With r2SCAN, we obtain for Y4CuC2S (P-6m2) a formation energy from the elements of -0.86 eV per atom.